Computed values

With PBE, we obtain for an As dopant on an O site (site 2 of 3) in orthorhombic tridymite (O2Si) (space group C2221) (12.5% As doping) a net spin magnetization integrated over the cell of 1 μB and a maximum spin magnetic moment on a single atom of 0.329 μB.
With rev-vdW-DF2, we obtain for neutral interstitial F in graphite (C) (space group P63/mmc) (48-atom supercell) (remark: doubtful: the moment doesn't fit the electron count, so bands are partly filled on this k-mesh) a net spin magnetization integrated over the cell of 0.555 μB and a maximum spin magnetic moment on a single atom of 0.055 μB.
With PBE, we obtain for an In dopant on a Si site (site 2 of 2) in Ge2N8Si3Sn (space group C2) (1 out of 6) (remark: doubtful: the cell isn't fully relaxed) a net spin magnetization integrated over the cell of 0.998 μB and a maximum spin magnetic moment on a single atom of 0.185 μB.
Calculations on Pb substituting for Sc in Sc2Ti2O7 (space group C2/m) (16.7% Pb) with PBE yield a net spin magnetization integrated over the cell of 0.999 μB and a maximum spin magnetic moment on a single atom of 0.241 μB.
With r²SCAN, we obtain for a Fe dopant on a Zn site (site 1 of 3) in O6TeZn3 (space group R3) (8.33% Fe doping) a net spin magnetization integrated over the cell of 4.074 μB and a maximum spin magnetic moment on a single atom of 3.522 μB.
With PBE+D3(BJ), we obtain for a neutral Mg antisite on the Sn site in MgN2Sn (space group R3m) (64-atom supercell) a net spin magnetization integrated over the cell of 1.998 μB and a maximum spin magnetic moment on a single atom of 0.454 μB.
With PBE, we obtain for a neutral vacant Sn site in cubic BaO3Sn (40-atom supercell) (remark: doubtful: the moment doesn't fit the electron count, so bands are partly filled on this k-mesh) a net spin magnetization integrated over the cell of 3.333 μB and a maximum spin magnetic moment on a single atom of 0.298 μB.
Calculations on a neutral vacant C site in AgC2FeO6 (space group R-3) (30-atom supercell) with PBE (remark: not the ground state) yield a net spin magnetization integrated over the cell of 11 μB and a maximum spin magnetic moment on a single atom of 2.526 μB.
Calculations on a neutral vacant As site (site 2 of 3) in As3In5PSb (space group Cm) (30-atom supercell) with PBE+D3 (remark: doubtful) yield a net spin magnetization integrated over the cell of 0.210 μB and a maximum spin magnetic moment on a single atom of 0.036 μB.
With PBE+rVV10L, we obtain for a neutral C vacancy (next to 1 Ga and 3 Nb) in GaNbC2 (space group P63mc) (32-atom cell) (remark: doubtful) a net spin magnetization integrated over the cell of 0.328 μB and a maximum spin magnetic moment on a single atom of 0.045 μB.
Calculations on Si substituting for N (next to 1 Ga) in Sr6AlGaN6 (space group P-6) (1 in 12) with r²SCAN yield a net spin magnetization integrated over the cell of 1 μB and a maximum spin magnetic moment on a single atom of 0.198 μB.
With HSEsol, we obtain for a Se dopant on a N site (site 6 of 6) in Al3GaIn2N6 (space group P3m1) (16.7% Se doping) (remark: doubtful) a net spin magnetization integrated over the cell of 0.111 μB and a maximum spin magnetic moment on a single atom of 0.042 μB.
Calculations on a vanadium dopant on a Ti site in O4SiTi (space group Pnc2) (1 out of 4) with r²SCAN yield a net spin magnetization integrated over the cell of 1 μB and a maximum spin magnetic moment on a single atom of 0.989 μB.
With r²SCAN, we obtain for C substituting for N in a sheet of BN (1 in 16) a net spin magnetization integrated over the cell of 1 μB and a maximum spin magnetic moment on a single atom of 0.234 μB.
Calculations on a Pb dopant on a Li site in B1 HLi (1 out of 27) with TASK yield a net spin magnetization integrated over the cell of 1 μB and a maximum spin magnetic moment on a single atom of 0.153 μB.
Calculations on an As dopant on a Se site (site 1 of 5) in Hf3SSe5 (space group P3m1) (1 out of 20) with PBE+D3(BJ) (remark: doubtful) yield a net spin magnetization integrated over the cell of 0.331 μB and a maximum spin magnetic moment on a single atom of 0.049 μB.
With PBE, we obtain for P substituting for Te (next to 3 Bi) in a sheet of GeBi2Te4 (1 in 16) (remark: doubtful) a net spin magnetization integrated over the cell of 0.308 μB and a maximum spin magnetic moment on a single atom of 0.022 μB.
With PBEsol, we obtain for neutral interstitial O in tetrataenite (FeNi) (32-atom supercell) (remark: doubtful) a net spin magnetization integrated over the cell of 50.31 μB.
With PBEsol, we obtain for a N dopant on an O site (site 6 of 6) in MoO12W3 (space group P4) (4.17% N doping) a net spin magnetization integrated over the cell of 1 μB and a maximum spin magnetic moment on a single atom of 0.402 μB.
With PW91, we obtain for a Sn dopant on an As site (next to 1 Al and 3 In) in AlAs2In (space group R3m) (25% Sn doping) (remark: doubtful) a net spin magnetization integrated over the cell of 0.276 μB and a maximum spin magnetic moment on a single atom of 0.092 μB.
With optB88-vdW, we obtain for a Te dopant on an I site in CsHIK (space group P4mm) (1 out of 8) a net spin magnetization integrated over the cell of 1 μB and a maximum spin magnetic moment on a single atom of 0.382 μB.
Calculations on In substituting for Zn (site 2 of 2) in 4H-ZnS (space group P63mc) (25% In) with r2SCAN+D3(BJ) (remark: doubtful: the moment doesn't fit the electron count, so bands are partly filled on this k-mesh) yield a net spin magnetization integrated over the cell of 0.841 μB and a maximum spin magnetic moment on a single atom of 0.152 μB.
Calculations on a neutral vacant Sb site (site 1 of 2) in As2Ga3Sb (space group P3m1) (48-atom supercell) with LDA (remark: doubtful: the moment doesn't fit the electron count, so bands are partly filled on this k-mesh) yield a net spin magnetization integrated over the cell of 0.555 μB and a maximum spin magnetic moment on a single atom of 0.049 μB.
Calculations on Fe substituting for Zn in wurtzite ZnSe (space group P63mc) (under +2% of biaxial strain in the (0001) plane, 5.56% Fe) with PBE yield a net spin magnetization integrated over the cell of 4 μB and a maximum spin magnetic moment on a single atom of 3.286 μB.
Calculations on a neutral vacant Zn site in Be3O4Zn (space group I-42m) (32-atom simulation cell, +0.5% equibiaxial strain parallel to (001)) with BLYP+D3(BJ) yield a net spin magnetization integrated over the cell of 2 μB and a maximum spin magnetic moment on a single atom of 0.438 μB.
Calculations on a neutral Si vacancy (site 3 of 5) in Si5GeN8 (space group Pm) (28-atom cell) with PBEsol (remark: doubtful: the moment doesn't fit the electron count, so bands are partly filled on this k-mesh) yield a net spin magnetization integrated over the cell of 3.828 μB and a maximum spin magnetic moment on a single atom of 0.630 μB.
With PBEsol, we obtain for a neutral vacant Ga site in CuPt-ordered AlAs2Ga (28-atom supercell) (remark: doubtful: the moment doesn't fit the electron count, so bands are partly filled on this k-mesh) a net spin magnetization integrated over the cell of 0.755 μB and a maximum spin magnetic moment on a single atom of 0.345 μB.
Calculations on a neutral Y vacancy in YNbO4 (space group P2/c) (24-atom cell) with r²SCAN yield a net spin magnetization integrated over the cell of 3 μB and a maximum spin magnetic moment on a single atom of 0.465 μB.
With LDA, we obtain for neutral interstitial H in wurtzite AlAs (36-atom supercell) (remark: doubtful) a net spin magnetization integrated over the cell of 0.258 μB and a maximum spin magnetic moment on a single atom of 0.018 μB.
With PBEsol, we obtain for a neutral In vacancy (site 2 of 2) in InAl3N4 (space group P3m1) (48-atom cell) (remark: doubtful: the moment doesn't fit the electron count, so bands are partly filled on this k-mesh) a net spin magnetization integrated over the cell of 2.823 μB and a maximum spin magnetic moment on a single atom of 0.548 μB.
Calculations on an As dopant on a Ge site in Co3Ge2SiTi3 (space group P-62m) (25% As doping) with PBE (remark: doubtful) yield a net spin magnetization integrated over the cell of 1.163 μB and a maximum spin magnetic moment on a single atom of 0.286 μB.
Calculations on a neutral vacant vanadium site in alpha-O5V2 (space group Pmmn) (28-atom supercell) with LDA yield a net spin magnetization integrated over the cell of 1 μB and a maximum spin magnetic moment on a single atom of 0.583 μB.